[optB88-vdW] Sc₅TeSe₅ (space group P1̄, No. 2), Cl_Se (site 3 of 3), 1 in every 15 substituted: density of states within about 0.4 eV of the Fermi energy = 0.533 states/eV per atom
[HSE06] LiHFeAsO₅ (space group P1̄, No. 2), Mg_Li, 1 in every 4 substituted (remark: not the ground state): calculated widest DOS gap near the Fermi level E_F = 2.361 eV, calculated gap between the highest occupied and lowest unoccupied levels = 0.284 eV, net μ_spin per cell = 19 μB, highest spin magnetic moment among all atomic sites = 4.234 μB
[LDA] SrCaRhAgN (space group Pmmm, No. 47): isotropic aggregate V_S = 2.709 km/s, elastic Debye temperature θ_D = 335.4 K
[LDA] Ta₂TiNb₃Pt₂ (space group C2, No. 5): density of states within about 0.4 eV of the Fermi energy = 0.896 states/eV per atom